B2 ScAl (Pm-3m) by GGA-PBEsol => near-Fermi-level density of states (DOS, window half-width ≈ 0.2 eV) 0.407 states/eV per atom, avg. Fermi velocity vF 4.496 10⁵ m/s
HfVO4 (Pc) by GGA-PBE => near-Fermi-level density of states (DOS, window half-width ≈ 0.4 eV) 0.294 states/eV per atom, spin polarization P close to the Fermi level 99.25 %, largest atomic spin magnetic moment 1.137 Bohr magnetons